DFT results

When HfFe2Pt5 in P4/mmm is calculated with DFT (r2SCAN) (remark: the magnetic order is undecided), the largest atomic magnetic moment is 3.40 μ_B, the saturation magnetic polarisation Js is 0.72 T and the absolute DOS spin polarization at EF is 67 %.
When HgMn4Te4 in I4/mmm is calculated with r2SCAN+rVV10, the largest atomic magnetic moment is 4.19 μ_B, the saturation magnetic polarisation Js is 0.00 T and the lowest energy among non-FM spin configurations, referenced to FM is -339 meV per magnetic atom.
We ran DFT (r2SCAN) on Mg7Sc5Ti6S24 in P-3m1 (remark: the magnetic order is undecided) and found that its largest atomic magnetic moment is 0.67 μ_B, its saturation magnetic polarisation Js is 0.00 T, its absolute DOS spin polarization at EF is 0.00 % and its lowest energy among non-FM spin configurations, referenced to FM is -0.7 meV per magnetic atom.
When MnOs3 in P63/mmc is calculated with DFT (r2SCAN), the largest atomic magnetic moment is 2.61 μ_B, the saturation magnetic polarisation Js is 0.24 T, the absolute DOS spin polarization at EF is 41 % and the lowest energy among non-FM spin configurations, referenced to FM is 27.8 meV per magnetic atom.
When CrFe3As3 in C2/m is calculated with r2SCAN+rVV10 (remark: the magnetic order is undecided), the largest atomic magnetic moment is 3.10 μ_B, the saturation magnetic polarisation Js is 0.95 T, the absolute DOS spin polarization at EF is 10 % and the lowest energy among non-FM spin configurations, referenced to FM is -7 meV per magnetic atom.
We ran r2SCAN+U+rVV10 on LiMnVO4 in Pnma and found that its largest atomic magnetic moment is 4.14 μ_B, its saturation magnetic polarisation Js is 0.00 T and its lowest energy among non-FM spin configurations, referenced to FM is -26.6 meV per magnetic atom.
We ran r2SCAN+U on Li3Mg2Ni2RuO8 in Cmm2 and found that its largest atomic magnetic moment is 1.63 μ_B, its saturation magnetic polarisation Js is 0.00 T and its lowest energy among non-FM spin configurations, referenced to FM is -62 meV per magnetic atom.
We ran DFT (PBEsol) on Y2Fe3Ru in R-3m and found that its largest atomic magnetic moment is 1.93 μ_B, its saturation magnetic polarisation Js is 0.65 T, its absolute DOS spin polarization at EF is 4 % and its lowest energy among non-FM spin configurations, referenced to FM is 45 meV per magnetic atom.
When V4Sb5 in Pmma is calculated with r2SCAN+rVV10, the largest atomic magnetic moment is 2.15 μ_B, the saturation magnetic polarisation Js is 0.00 T, the absolute DOS spin polarization at EF is 0.00 % and the lowest energy among non-FM spin configurations, referenced to FM is -193.3 meV per magnetic atom.
When BiRhRuO6 in P312 is calculated with r2SCAN+rVV10, the largest atomic magnetic moment is 1.29 μ_B, the saturation magnetic polarisation Js is 0.21 T, the absolute DOS spin polarization at EF is 98 % and the lowest energy among non-FM spin configurations, referenced to FM is 18 meV per magnetic atom.
When Lu2VO5 in P21/m is calculated with r2SCAN+U, the largest atomic magnetic moment is 0.73 μ_B, the saturation magnetic polarisation Js is 0.00 T and the lowest energy among non-FM spin configurations, referenced to FM is -8 meV per magnetic atom.
We ran r2SCAN+rVV10 on V2OS3 in C2/m (remark: the magnetic order is undecided) and found that its largest atomic magnetic moment is 1.05 μ_B, its saturation magnetic polarisation Js is 0.24 T, its absolute DOS spin polarization at EF is 54 % and its lowest energy among non-FM spin configurations, referenced to FM is 3 meV per magnetic atom.
We ran r2SCAN+U+rVV10 on CrSn2O6 in P21/c (remark: the magnetic order is undecided) and found that its largest atomic magnetic moment is 2.04 μ_B, its saturation magnetic polarisation Js is 0.23 T, its absolute DOS spin polarization at EF is 100 % and its lowest energy among non-FM spin configurations, referenced to FM is 0.0 meV per magnetic atom.
We ran r2SCAN+U+rVV10 on Sr4Mn2NCl9 in P-421m and found that its largest atomic magnetic moment is 3.75 μ_B and its saturation magnetic polarisation Js is 0.00 T.
When Ni2Cr2Se5 in P21/m is calculated with r2SCAN+rVV10 (remark: the magnetic order is undecided), the largest atomic magnetic moment is 2.95 μ_B, the saturation magnetic polarisation Js is 0.34 T, the absolute DOS spin polarization at EF is 40 % and the lowest energy among non-FM spin configurations, referenced to FM is -30 meV per magnetic atom.
When ZrVTe4 in P2/m is calculated with r2SCAN+rVV10, the largest atomic magnetic moment is 1.77 μ_B, the saturation magnetic polarisation Js is 0.10 T, the absolute DOS spin polarization at EF is 45 % and the lowest energy among non-FM spin configurations, referenced to FM is 22 meV per magnetic atom.
When FeIrPd2 in I4/mmm is calculated with DFT (r2SCAN), the largest atomic magnetic moment is 3.44 μ_B, the saturation magnetic polarisation Js is 1.04 T, the absolute DOS spin polarization at EF is 41 % and the lowest energy among non-FM spin configurations, referenced to FM is 93.7 meV per magnetic atom.
When Ti6Ge in C2/c is calculated with DFT (r2SCAN) (remark: the magnetic order is undecided), the largest atomic magnetic moment is 0.57 μ_B, the saturation magnetic polarisation Js is 0.00 T, the absolute DOS spin polarization at EF is 2 % and the lowest energy among non-FM spin configurations, referenced to FM is -4 meV per magnetic atom.
We ran r2SCAN+U on V2SF4 in P4/nmm and found that its largest atomic magnetic moment is 1.50 μ_B, its saturation magnetic polarisation Js is 0.00 T and its lowest energy among non-FM spin configurations, referenced to FM is -3 meV per magnetic atom.
We ran hybrid DFT (HSE06) on NaBiAlOsO6 in R3 and found that its largest atomic magnetic moment is 1.39 μ_B, its saturation magnetic polarisation Js is 0.00 T and its lowest energy among non-FM spin configurations, referenced to FM is -32 meV per magnetic atom.
When MnVO3 in Cc is calculated with r2SCAN+U, the largest atomic magnetic moment is 4.06 μ_B, the saturation magnetic polarisation Js is 0.00 T and the lowest energy among non-FM spin configurations, referenced to FM is -8 meV per magnetic atom.
When VMo2Cr in Pmna is calculated with DFT (r2SCAN), the largest atomic magnetic moment is 1.66 μ_B, the saturation magnetic polarisation Js is 0.00 T, the absolute DOS spin polarization at EF is 0.00 % and the lowest energy among non-FM spin configurations, referenced to FM is -68 meV per magnetic atom.
When Mn2TiWO6 in P1 is calculated with r2SCAN+U, the largest atomic magnetic moment is 4.15 μ_B, the saturation magnetic polarisation Js is 0.82 T and the lowest energy among non-FM spin configurations, referenced to FM is -58 meV per magnetic atom.
We ran DFT (r2SCAN) on Fe2AgGe in Pmn21 and found that its largest atomic magnetic moment is 2.87 μ_B, its saturation magnetic polarisation Js is 1.12 T, its absolute DOS spin polarization at EF is 46 % and its lowest energy among non-FM spin configurations, referenced to FM is 15 meV per magnetic atom.